* bare Mo(110), surface Mo atom (bonded to 10 Mo, and to Si of the adsorbate; 0.1 Å above the adsorbate-free surface's top heavy atom) beside the adsorbed product of the step SiH3* → SiH2* + H* (earlier: SiH4 dissociates at its bond to H), coverage 0.89 per nm²: RPBE ΔSCF on r2SCAN+rVV10 geometries (remark: its lab check passed, but had no case like this; the product may have lower forms) core-level Mo 3d5/2 binding energy (from the Fermi level, calibrated to one measured line) 227.75 eV, core-level Mo 3d5/2 binding-energy shift (relative to the substrate's own line) -0.15 eV